RuAuZn2 in P4/mmm
functional: HSE06
lowest optical phonon at the zone centre (negative if imaginary): 103.9 cm⁻¹

GaMo4GeC2 in No. 187
functional: PBEsol
lowest optical phonon at the zone centre (negative if imaginary): 78.93 cm⁻¹
resistivity from phonons at 300 K (in the basal plane): 23.03 μΩ cm
resistivity from phonons at 300 K (along c): 72.50 μΩ cm
electron-phonon coupling constant λ: 0.715
electrons' mean free path at 300 K: 3.472 nm